DFT results

A Ga atom (bonded to 4 O; 3.69 Å from the defect) at an O vacancy holding two H (charge +2; as one H on metal and a hydroxyl; the missing O was bonded to 2 Ga and 2 Zn; nearest metals Ga at 1.8 Å, Ga at 1.9 Å, Zn at 2.6 Å, Zn at 3.4 Å and Zn at 3.6 Å) in low-density a-InGaZnO$_4$ (ρ = 5.24 g/cm³) was studied in LAK on r2SCAN geometries (remark: such values missed their lab check; a learned potential made the glass; includes a lasting rearrangement of the glass), where its quadrupole coupling C_Q of ⁷¹Ga equals -7.3 MHz.